DFT results

Q: What does r2SCAN meta-GGA give for the actinium gold oxide Ac3AuO6 (P2/m)?
A: The compression modulus is 114 GPa.

Q: What does r2SCAN+rVV10 give for the lanthanum yttrium selenide LaYSe3 (Pnma)?
A: The E_hull is 3 meV/atom, the E_coh per atom is 5.62 eV per atom and the density ρ is 5.89 g/cm^3.

Q: What does r2SCAN+rVV10 give for C13H11BF2N2O (P-1)?
A: The n(O 2p) per atom summed over filled states is 4.6, the oxygen 2p band centre (filled states only, valence band top at zero) is -4.81 eV, the n(N 2p) per atom summed over filled states is 3.5, the nitrogen 2p band centre (filled states only, valence band top at zero) is -4.15 eV, the n(F 2p) per atom summed over filled states is 5.5 and the fluorine 2p band centre (filled states only, valence band top at zero) is -4.65 eV.

Task: estimate the r2SCAN meta-GGA result for TaVO5 (P21/c).
Answer: density of states effective mass for electrons 0.81 m_0, electron effective density of states (Nc) at 300 K 1.8e+19 cm^-3, energy offset of the second conduction band from the first 0.09 eV, hole effective mass 3.2 m_0, density-of-states mass m_d* for holes 5.6 m_0 and VB effective density of states at 300 K 3.3e+20 cm^-3

Q: What does r2SCAN+U give for gamagarite (Ba2FeV2O9H)?
A: The compression modulus is 82 GPa.

Q: What does r2SCAN meta-GGA give for the strontium platinum tin arsenide Sr2Pt4SnAs3 (P-4m2)?
A: The volume is 20.8 Å3/atom.

Task: estimate the r2SCAN meta-GGA result for ScTiPd2 (Fm-3m).
Answer: shortest Sc–Pd distance 2.79 angstrom and shortest Ti–Pd distance 2.79 angstrom

Q: What does HSE06 hybrid DFT give for the barium ytterbium tungsten oxide Ba2YbWO6 (P-1)?
A: The calculated lowest direct bandgap is 0.64 eV.

Task: estimate the r2SCAN shifted to the HSE06 gap with spin–orbit coupling result for Ca2Bi2O2S3 (C2/m).
Answer: calculated onset energy in excess of the band gap E_g 0.01 eV, direct-transition absorption onset at α = 10 × 10⁴ cm⁻¹ 2.43 eV, 589 nm absorption coefficient due to k-conserving transitions 5.4 per μm and ideal PCE at 0.5 μm absorber thickness (direct transitions only) 25.6 %

Q: What does r2SCAN meta-GGA give for Y2Rh3Ir2B4 (Fmmm)?
A: The CIELAB lightness L* is 77, the CIELAB red-green coordinate a* is -2, the b* coordinate in CIELAB colour space is 10 and the CIE 1976 a,b chroma is 10.

Q: What does r2SCAN meta-GGA give for the calcium gallium germanide Ca3Ga4Ge2 (P-62m)?
A: The ρλ along the worst axis is 23.9 ×10⁻¹⁶ Ω m².

Task: estimate the r2SCAN meta-GGA result for Rb2SbB3O8 (P21/c).
Answer: energy offset between the first and second valence bands 0.00 eV